Computed values

compound  symmetry  system  method  net moment [μB per atom]
Co4Pd3Ni  Amm2  under biaxial strain of -3% in the (001) plane  LAK  1.2